Crystal & System & Functional & Remark & Shortest bond length Sb-Si [Å] & Longest bond length Sb-Si [Å] & Bond length Sb-Sb [Å] & Height above the adsorbate-free surface's top heavy atom [Å] \\
\hline
α-cristobalite SiO2(101) with 4.9 Q³ silanols/nm² & Sb atom (in C6H18ClSb2Si2; bonded to 2 Si and Sb) of the adsorbed product of the step O-SbCl2* + Sb(SiMe3)3 → O-SbCl(Sb(SiMe3)2)* + SiMe3Cl (earlier: SbCl3 binds at O-H and loses Cl as HCl), surface concentration Γ = 0.61 nm⁻² & r²SCAN+rVV10 & the product may have lower forms & 2.58 & 2.59 & 2.84 & 2.1 \\